crystal & space group & case & theory & result \\
\hline
orthorhombic Al$_{3}$PAs$_{2}$ & Cmc2$_{1}$, No. 36 & +1.5% [010] uniaxial strain & RPBE & calculated minimum direct band gap 1.922 eV \\
TiMoS4 & P-6m2 & - & PBE+D3(BJ) & E$_{f}$ -1.12 eV per atom \\
monoclinic Hf$_{3}$Zr$_{2}$C$_{2}$N$_{3}$ & Cm, No. 8 & ε$_{biax}$ = -3% in the (100) plane & DFT (PBE) & N(E) within ~0.2 eV of E$_{F}$ 0.234 states/eV per atom; strain energy 39.54 meV atom⁻¹; mean in-plane stress σ$_{∥}$ (positive = tensile) -17.72 GPa \\
orthorhombic Mg$_{6}$SeTe$_{5}$ & Cmmm, No. 65 & ε$_{biax}$ = +1.6% in the (001) plane & HSE06@PBE & calculated energy band gap 1.12 eV \\